{"formula": "monoclinic Si3Ge", "sg": "No. 9", "xc": "PBEsol", "minimum interatomic distance excluding H atoms [Å]": 2.337}